{"compound": "Ta3Nb2Fe", "space_group": "Cmmm", "system": "no spin", "method": "HSE06", "calculated VBM–CBM gap [eV]": 0.00}
{"compound": "Mg3Sc4Al intermetallic", "space_group": "P4/mmm", "method": "HSE06", "calculated VBM–CBM gap [eV]": 0.00}